* intermetallic Cu5In in C2/m, No. 12, (001) plane strained biaxially by +3%: DFT-r2SCAN distance from Cu to its farthest first-shell neighbor 3.056 Å, relative change in the (001) interplanar spacing -2.596 %
* intermetallic Nb5In in P4/mmm, No. 123: DFT-r2SCAN ρλ along the c-axis 16.51 10⁻¹⁶ Ω m²
* Rb2PdF2Br2 in Pmm2: optB88-vdW (remark: doubtful) directionally averaged hole effective mass (harmonic mean) 2.836 m₀
* hafnium aluminum carbide HfAlC2 in P4/mmm, No. 123: HISS+SOC calculated band gap 0.00 eV
* β-Sn, -1% strain applied along the [001] axis: DFT-r2SCAN (remark: without LO-TO splitting) highest phonon wavenumber at q = 0 (without LO–TO splitting) 125 cm-1 [measured: Sn (β-Sn, I41/amd): highest zone-centre phonon 126.6 cm⁻¹ (Γ5 mode, zero-pressure value of fit to pressure data, Raman spectroscopy)]
* CdZnGe2P4 in I-4: DFT (LDA) mean atomic volume 20.4 Å³ per atom
* W3SSe5 in P3m1, No. 156, in the Zr3SSe5 lattice: optB88-vdW density of states N(E) averaged over approximately EF ± 0.2 eV 0.680 states/eV per atom
* P8Se3S in Cm: r2SCAN+D3(BJ) average distance between Se and its 2 nearest neighbours 2.315 Å, average distance between S and its 2 nearest neighbours 2.170 Å